When AgAuPd2 [Fm-3m] is calculated with PET-MAD-S 1.6 (machine-learned potential), the formation energy is -0.04 eV/atom.
We ran PET-OMat-S (machine-learned potential) on Ni3PdGe2Si2 [Pm] and found that its formation energy is -0.37 eV/atom.
When Ru3Ir [Pmm2] is calculated with LAK, the formation energy is -0.06 eV/atom.
We ran SevenNet-0 (machine-learned potential) on Sr6SnPbO2 [Fm-3m] and found that its formation energy is -1.52 eV/atom.
When AgNb [Pmma] is calculated with r²SCAN, the formation energy is 0.29 eV/atom.
When GeSiCSn [Pmm2] is calculated with PET-MAD-S 1.6 (machine-learned potential) (remark: doubtful: it relaxed to a cell whose proportions differ from the given one's by over 8%), the formation energy is 0.45 eV/atom.
When CaCdSnH2 [P3m1] is calculated with PBEsol, the formation energy is -0.24 eV/atom.
When Ti2Si3C5 [P3m1] is calculated with MACE-MPA-0 (machine-learned potential), the formation energy is -0.12 eV/atom.
When In3Sc4N7 [R-3m] (R-3m configuration, 29% heteroatomic pairs) is calculated with r²SCAN (remark: doubtful: it includes the strain energy of another functional's geometry), the formation energy is -1.23 eV/atom.
When SnTiSi2O8 [P3] (P3 configuration, 88% heteroatomic pairs) is calculated with r²SCAN (remark: doubtful: it includes the strain energy of another functional's geometry), the formation energy is -2.67 eV/atom.
When CaMn4O9 [P4/n] is calculated with PBE+U, the formation energy is -1.75 eV/atom.
When ordered FeSn0.5Si0.5 [P-6m2] is calculated with PBEsol, the formation energy is -0.21 eV/atom.
We ran PBEsol on PdRuGe [P4/nmm] and found that its formation energy is -0.11 eV/atom.
We ran PBE on TiSnSr2O6 [P4/mmm] and found that its formation energy is -2.64 eV/atom.
We ran PBEsol on TiHfSr2O6 [P4/mmm] and found that its formation energy is -3.34 eV/atom.
We ran PET-MAD-S 1.6 (machine-learned potential) on BeInAs [P63/mmc] and found that its formation energy is -0.01 eV/atom.